Computed values

## Ta₂NbSi (No. 40)
PBEsol results
energy of formation: -0.34 eV per atom